- iron germanide (Fe3Ge) (Fm-3m), (110) surface plane, 8.0 Å film: GGA-PBEsol E_surf 2.2 J m-2
- La5NS4 (I4/mmm), (110) surface plane, 8.6 Å film: r²SCAN E_surf 0.5 J m-2
- silver zinc aluminum selenide (AgZn2AlSe4) (I-42m), (100) surface plane, 5.8 Å film: r²SCAN+SOC (remark: doubtful: it includes the strain energy of another functional's geometry) E_surf 0.6 J m-2
- K3In2Br5 (I4/mmm), (110) surface, 6.5 Å film: HSEsol (remark: doubtful: it includes the strain energy of another functional's geometry) E_surf 0.1 J m-2
- SnNaF2Br (P21/m), (001) surface plane, 7.7 Å film: PET-MAD-S 1.6 (machine-learned potential) E_surf 0.2 J m-2
- Sc2GeSe (R-3m), (10-10) surface, 4.4 Å film: LDA (remark: doubtful: it includes the strain energy of another functional's geometry) E_surf 1.3 J m-2
- KIBr2 (R-3m), (11-20) surface plane, 7.9 Å film: vdW-DF-cx (remark: doubtful: it includes the strain energy of another functional's geometry) E_surf 0.1 J m-2
- iron nitride (Fe8N) (I4/mmm), (101) surface plane, 4.1 Å film: MEAM (force field) E_surf 2.0 J m-2